Computed values

[r2SCAN shifted to the HSE06 gap] monoclinic Ac(SeO₄)Cl (space group C2/m): zero-frequency electronic refractive index = 1.73, ion-clamped dielectric constant = 2.99, refractive index n (λ = 589 nm) = 1.75, Δn (long-wavelength limit) = 0.085, birefringence at 589 nm = 0.092, Abbe number V_d = 48
[r²SCAN] tetragonal La₂Ni₃InSi₄ (space group P4̄m2): mean Bader basin volume V_Bader of La = 20.3 Å^3, mean Bader basin volume V_Bader of Ni = 15.1 Å^3, mean Bader basin volume V_Bader of In = 18.8 Å^3, mean Bader basin volume V_Bader of Si = 17.2 Å^3
[r²SCAN] orthorhombic Hf₃Ni₂Cu (space group Cmmm): nearest-neighbour Hf–Ni distance = 2.70 Å, nearest-neighbour Hf–Cu distance = 2.75 Å
[r2SCAN+U] orthorhombic PbCuHgO₄ (space group Imma): main component V_zz of the EFG tensor at Pb = -20.3 ×10²¹ V/m², EFG asymmetry (Pb) = 0.39, main component V_zz of the EFG tensor at Cu = -15.3 ×10²¹ V/m², EFG asymmetry (Cu) = 0.14, absolute value of eQV_zz/h at the copper nucleus = 81.3 MHz, highest pure quadrupole resonance frequency of copper = 40.8 MHz
[r²SCAN] monoclinic Mo₂Ni₅Pt₅ (space group C2/m): DOS at E_F with SOC = 0.82 per eV per atom
[r2SCAN+rVV10] tetragonal ordered Ag₂Se₀.₅S₀.₅ (space group I4₁md): heat of formation = 0.0 eV per atom
[r²SCAN] tetragonal Zr₄MoZn₃ (space group P4/mmm): unscreened plasma energy of the conduction electrons = 3.47 eV, unscreened plasma energy (minimum over polarisation directions) = 2.73 eV, ħω of the lowest plasmon = 15.59 eV, total solar absorptance of an opaque surface = 44 %, light transmittance τ_v of a 10 nm layer = 21 %, width of the hyperbolic frequency range = 0.00 eV
[r2SCAN+U] orthorhombic cobalt carbonate (space group Pnma): mean Bader basin volume V_Bader of Co = 9.3 Å^3, mean Bader basin volume V_Bader of C = 2.8 Å^3, mean Bader basin volume V_Bader of O = 12.1 Å^3
[r²SCAN] orthorhombic MgRhCuZn (space group Pmmm): elastic constant C11 = 162 GPa, elastic constant C12 = 124 GPa, elastic constant C13 = 108 GPa, elastic constant C22 = 196 GPa, elastic constant C23 = 90.5 GPa, elastic constant C33 = 188 GPa
[r²SCAN] triclinic Ce₃PuN₆ (space group P1̄): n-type DOS effective mass = 7.8 mₑ, effective density of states in the conduction band at 300 K = 5.5e+20 cm⁻³, energy separation to the next conduction band of the same spin = 0.00 eV, energy offset to the CBM of the other spin channel = 0.25 eV, m_h* = 6.9 mₑ, hole density-of-states effective mass = 5.4 mₑ
[r2SCAN+U] rhombohedral Li₃CrCl₆ (space group R3̄): magnetization = 0.17 T
[r²SCAN] tetragonal LaPd₈Al₄ (space group I4/mmm) (remark: metallic, and in good metals electrons carry most of the heat): bulk modulus divided by modulus of rigidity = 2.88, longitudinal acoustic velocity = 4.90 km/s, v_t = 2.39 km/s, v_m = 2.68 km/s, Debye temp. = 317 K, κ_ph,min = 0.85 W/(m·K)
[r²SCAN] monoclinic Y₂RuGeSi (space group C2/m): orbital-resolved DOS at E_F for Y 4d (eV⁻¹ per Y atom) = 0.64, orbital-resolved DOS at E_F for Ru 4d (eV⁻¹ per Ru atom) = 0.49, orbital-resolved DOS at E_F for Ge 4s (eV⁻¹ per Ge atom) = 0.015, orbital-resolved DOS at E_F for Ge 4p (eV⁻¹ per Ge atom) = 0.18, orbital-resolved DOS at E_F for Si 3p (eV⁻¹ per Si atom) = 0.21
[r2SCAN+rVV10] monoclinic TlInGa₂I₄ (space group P2/m): number of 6s electrons per thallium atom in filled states = 2.0, mean energy of the filled thallium 6s states measured from the valence band edge = -5.13 eV, number of 6p electrons per thallium atom in filled states = 1.0, number of 5s electrons per indium atom in filled states = 1.9, mean energy of the filled indium 5s states measured from the valence band edge = -3.41 eV, number of 5p electrons per indium atom in filled states = 1.0
[r²SCAN] CoSb3 (space group Im-3): first-order pressure coefficient of the electronic gap = 35.4 meV/GPa, computed slope of E_g versus the natural logarithm of volume = -3.26 eV, computed dE_g^dir/d ln V = -3.26 eV, bulk modulus B = 92.1 GPa; vs experimental value: bulk modulus = 81 GPa (skutterudite)
[r²SCAN] monoclinic Sr₂N₂F (space group C2/c): compression modulus = 56 GPa
[r²SCAN] tetragonal LaZrIr₂Zn (space group I4̄m2): heat of formation = -0.8 eV per atom
[r2SCAN+rVV10] triclinic C₁₅H₂₃NO₅ (space group P1): first-order pressure coefficient of the electronic gap = -77.9 meV/GPa, computed slope of E_g versus the natural logarithm of volume = 0.98 eV, computed dE_g^dir/d ln V = 0.94 eV, bulk modulus B = 12.6 GPa
[r²SCAN] tetragonal Mg₂ZrRh₄Ga (space group P4/mmm): nearest-neighbour Mg–Rh distance = 2.65 Å, nearest-neighbour Rh–Ga distance = 2.65 Å, nearest-neighbour Zr–Rh distance = 2.73 Å
[r²SCAN] orthorhombic Sr₂Au₃Ga₅ (space group Ibam): plasma frequency = 4.30 eV, Fermi velocity v_F (rms) = 6.18 ×10⁵ m/s, λ × ρ_0 = 17.6 ×10⁻¹⁶ Ω m², lowest free-carrier plasma energy = 4.09 eV, maximum plasma frequency = 4.53 eV, resistivity–mean free path product along the best axis = 15.0 ×10⁻¹⁶ Ω m²
[r²SCAN] Mo3Al2GeSi3 (space group C2): ρλ along the worst axis = 30.8 ×10⁻¹⁶ Ω m²
[r²SCAN] RbSO4F (space group P-1): mean Bader charge on rubidium atoms = 0.93 e, mean Bader charge on sulfur atoms = 3.95 e, mean Bader charge on oxygen atoms = -1.16 e, mean Bader charge on fluorine atoms = -0.23 e
[r2SCAN+U+rVV10] monoclinic CsRbMnBr₄ (space group P2₁/m): number of 5p electrons per cesium atom in filled states = 6.0, mean energy of the filled cesium 5p states measured from the valence band edge = -7.11 eV, number of 4p electrons per rubidium atom in filled states = 6.0, mean energy of the filled rubidium 4p states measured from the valence band edge = -9.74 eV, number of 3d electrons per manganese atom in filled states = 5.2, mean energy of the filled manganese 3d states measured from the valence band edge = -2.99 eV
[r2SCAN+rVV10] tetragonal zinc tin arsenide (space group P4̄m2): hole eff. mass (ab plane) = 0.28 mₑ, effective mass of holes in the c direction = 0.35 mₑ; vs experimental value: ZnSnAs2 (I-42d): hole mass = 0.35 m_e, hole mass = 0.5 m_e (effective mass from transport measurements)